Simulation summary

| compound | symmetry | system | method | remark | electron effective mass m* [mₑ] |
|---|---|---|---|---|---|
| rhombohedral Al$_2$Br$_6$Pb | R3, rhombohedral | - | LDA | - | 1.35 |
| monoclinic AcBLi$_2$S$_3$Se | Cm, monoclinic | - | AK13 | - | 0.55 |
| tetragonal ordered BaHf$_{0.5}$Zr$_{0.5}$N$_2$ | I$\bar{4}$, tetragonal | - | PBEsol | - | 0.37 |
| Ga2S2BrI | Pmm2 | - | r2SCAN+rVV10 | doubtful | 0.44 |
| InAl2SeS2 | C2/m | - | rVV10 | - | 0.33 |
| trigonal Cu$_2$LaLuO$_4$ | P$\bar{3}$m1, trigonal | - | PBEsol | - | 0.77 |
| rhombohedral H$_2$HfSe | R3m, rhombohedral | - | LDA | doubtful: the gap is so narrow that the bands may be inverted | 0.30 |
| trigonal ordered Hg$_{0.25}$Zn$_{0.75}$S$_{0.75}$Se$_{0.25}$ | P3m1, trigonal | - | PBEsol | - | 0.10 |
| Cu2AlGaO4 | P-3m1 | 1 + 1 superlattice | PBEsol | - | 0.54 |
| tetragonal Ag$_2$MgS$_4$Si | I$\bar{4}$2m, tetragonal | - | PBEsol | - | 0.22 |
| monoclinic CaI$_3$PZn$_2$ | Pm, monoclinic | - | PBEsol | - | 0.63 |
| PbMg3SeTe3 | P3m1 | - | r2SCAN | - | 0.79 |
| triclinic ordered HgSn$_{0.5}$Ge$_{0.5}$As$_{0.5}$P$_{1.5}$ | P1, triclinic | - | HSE06 | - | 0.03 |
| tetragonal Cu$_2$I$_4$Zn | P$\bar{4}$2m, tetragonal | - | r2SCAN | doubtful | 0.26 |
| trigonal K$_3$LuNb$_2$O$_8$ | P$\bar{3}$m1, trigonal | - | PBEsol | - | 1.01 |
| hexagonal K$_3$P$_2$SbSr$_3$ | P$\bar{6}$2m, hexagonal | - | PBEsol | - | 0.13 |